According to DFT-r2SCAN, Li2TaVSe4 (#187) has a states at Fermi level with spin-orbit coupling of 0.14 per eV per atom.

According to r2SCAN+rVV10, BaPtP (#14) has a states at Fermi level with spin-orbit coupling of 0.04 per eV per atom.

According to DFT-r2SCAN, GeTa3S6 (P63/mcm) has a states at Fermi level with spin-orbit coupling of 0.25 per eV per atom.

According to r2SCAN+rVV10, LaIrSb (#109) has a states at Fermi level with spin-orbit coupling of 0.44 per eV per atom.

According to r2SCAN+rVV10, FrCoAmS3 (Cmcm) has a states at Fermi level with spin-orbit coupling of 0.49 per eV per atom.

According to DFT-r2SCAN, Ta3C2 (#167) has a states at Fermi level with spin-orbit coupling of 0.44 per eV per atom and a cohesive energy with spin-orbit coupling of 8.21 eV/atom.

At the DFT-r2SCAN level, Hf4CuZn (#123) shows a states at Fermi level with spin-orbit coupling of 0.61 per eV per atom and a cohesive energy with spin-orbit coupling of 5.09 eV/atom.

According to DFT-r2SCAN, Sc2Pt3Si5 (#36) has a states at Fermi level with spin-orbit coupling of 0.17 per eV per atom and a cohesive energy with spin-orbit coupling of 5.53 eV/atom.

According to DFT-r2SCAN, MnAu4 (#71) has a states at Fermi level with spin-orbit coupling of 0.28 per eV per atom.

At the DFT-r2SCAN level, PdAg6Au (P4/mmm) shows a states at Fermi level with spin-orbit coupling of 0.20 per eV per atom.

At the DFT-r2SCAN level, Sc2IrAuC (#123) shows a states at Fermi level with spin-orbit coupling of 0.26 per eV per atom.

At the DFT-r2SCAN level, AgAu2Sn4 (#166) shows a states at Fermi level with spin-orbit coupling of 0.36 per eV per atom.

According to DFT-r2SCAN, Ce2Ir5B4 (#69) has a states at Fermi level with spin-orbit coupling of 0.50 per eV per atom.

According to DFT-r2SCAN, Sc4AlSnN2 (#187) has a states at Fermi level with spin-orbit coupling of 0.43 per eV per atom.

At the DFT-r2SCAN level, ScPdAu4 (#12) shows a states at Fermi level with spin-orbit coupling of 0.40 per eV per atom.

According to r2SCAN+rVV10, Zr3TiBi4 (#59) has a states at Fermi level with spin-orbit coupling of 0.58 per eV per atom.